First-principles data

Sr2Cd2P3 (C2/m) | DFT-HSE06 | theoretical least direct gap: 1.10 eV | theoretical band gap with spin-orbit coupling: 1.10 eV
LiBa2Sr (P4mm) | DFT-r2SCAN | mean energy of a set of vacancies: 0.74 eV
BaZn2(PO4)2 (P2_1/c) | DFT-r2SCAN | net magnetic moment: 0.00 μB/atom
(111) In2SnTe surface (I-42d) | DFT-r2SCAN | surface energy: 0.46 J/m2
zinc-blende ZnSe (F-43m), (110) surface | DFT-r2SCAN (remark: on (110), next to Se and Zn) | barrier to splitting adsorbed H2 in r2SCAN: 1.21 eV | barrier to splitting gaseous H2 in r2SCAN: 1.164 eV | energy of H2's fragments side by side in r2SCAN: 1.02 eV | transition-state energy for splitting H2 in r2SCAN: 1.16 eV
(10-10) Lu2Ni3Si surface (P6_3/mmc), nonmagnetic calculation | DFT-r2SCAN | work function: 3.41 eV
CuHg2InSe4 (Cm) | the study of doping limits (r²SCAN+rVV10, against HSE06's band edges) | n-type doping limit below the conduction-band bottom: -0.37 eV | p-type doping limit above the valence-band top: 0.32 eV
(010) Tl2Cu2ZrTe4 surface (C222) | r²SCAN+rVV10 | ionization energy: 4.11 eV
(11-20) ordered ZnTe0.5Se0.5 surface (R3m) | r²SCAN+rVV10 | surface energy: 0.43 J/m2
Hf3Co2Zn3 (P-62m), (11-21) surface | DFT-r2SCAN | surface energy: 1.82 J/m2
(101) TiCuGa2 surface (P4/mmm) | DFT-r2SCAN | surface energy: 1.76 J/m2
(010) Ba8InRh7F40 surface (P-1) | DFT-r2SCAN (remark: perhaps lowered by a distortion) | surface energy: 0.54 J/m2
(110) La3PtI3 surface (I4_132) | r²SCAN+rVV10 | surface energy: 0.52 J/m2
Bi6UO12 (R-3) | DFT-r2SCAN | bulk modulus: 55 GPa
Ni5Pd4 (I4/mmm) | DFT-r2SCAN | volume: 12.7 Å³/atom
YNi6Ge4 (R-3m) | DFT-r2SCAN | volume: 13.3 Å³/atom
Y3VCo8 (R-3m) | DFT-r2SCAN | volume: 14.9 Å³/atom
Hf6NiSb2 (P-62m), (11-20) surface | the study of adsorption in HSE06+D4 (starting from r²SCAN's structures) | adsorption energy of H by HSE06+D4: -1.48 eV
UTaO5 (P222_1) | DFT-r2SCAN | largest atomic moment: 0.86 μB | magnetisation: 0.00 T | lead of parallel spins over the best other order: -10 meV per magnetic atom
LuSeBr (Pmmn) | optB86b-vdW | net magnetic moment: 0.00 μB/atom
Hf6Ni16Ge7 (Fm-3m) | DFT-r2SCAN | theoretical band gap: 0.00 eV
(01-18) Ni3Ir2 surface (R-3m) | DFT-r2SCAN | work function: 4.91 eV
scheelite-type SrMoO4, neutral O-site vacancy | DFT-HSE06 | change of the net moment by a vacancy: 0.00 μB
Sc2RuZn3 (R-3m) | r²SCAN+rVV10 | formation energy: -0.46 eV/atom
MgTi5N6 (C2/m), single sulfur impurity atom | DFT-r2SCAN | heat of solution of S on N's site: 0.29 eV | heat of solution of S on N's site at saturation: 3.64 eV | change of volume by one atom of S on N's site: 11.6 Å³
HfGe2O6 (C2/c) | DFT-r2SCAN | depth of the self-trapped electron's level: 2.49 eV | electron self-trapping energy: 0.24 eV | self-trapping energy of an electron on a metal or metalloid: 0.24 eV
TiIrZn2 (Fm-3m) | DFT-r2SCAN | volume: 13.9 Å³/atom
Mg16Zn7BeSe16S8 (Pm) | r²SCANh | volume: 23.5 Å³/atom
Ni2B (I4/mcm) | DFT-PBEsol | shear modulus: 113 GPa | Young's modulus: 298 GPa
Zr6Pd7Al16 (Fm-3m) | DFT-r2SCAN | volume: 16.3 Å³/atom
K2Cd3GeP4 (Cm) | DFT-r2SCAN | bulk modulus: 38 GPa
(110) TiOF surface (P4/mmm) | DFT-r2SCAN | work function: 2.85 eV